Computed values

rocksalt yttrium mononitride (Fm-3m), +1.5% uniaxial strain parallel to [001]
functional: QSGW
computed band gap: 1.37 eV
experimental value: unstrained YN (Fm-3m): band gap = 1.5 eV

tetragonal Ge2 O6 Sn3 Zn1 (P4mm)
functional: HSE06 hybrid DFT
computed band gap: 1.30 eV

triclinic C16H22O8 (P-1), at a pressure of 3 GPa
functional: GW (G0W0@r2SCAN)
computed band gap: 5.12 eV

orthorhombic lead sulphide (Cmcm)
functional: RS-DDH
computed band gap: 1.47 eV
experimental value: PbS (NaCl type, Fm-3m): band gap = 0.42 eV (300 K, direct)